a-InGaZnO4 (cooling rate 270 K/ps), In atom (neighbours O at 2.03, 2.18, 2.19, 2.20, 2.23 and 2.28 Å; nearest metal Ga at 3.11 Å; 4.41 Å from the defect) at an O vacancy holding one H (charge 0; as H on metal; the missing O was bonded to 2 In and 1 Ga; nearest metals In at 2.0 Å, Zn at 2.2 Å, Zn at 2.6 Å, Zn at 2.7 Å and Ga at 2.9 Å) | LAK on r2SCAN geometries (remark: a learned potential made the glass; it may ionize in a larger cell) | spin-up minus spin-down s-electron count in the atomic PAW sphere 0.003 electrons | atomic p spin population (PAW sphere) 0.002 electrons | nd↑ − nd↓ in the atom's PAW sphere 0.000 electrons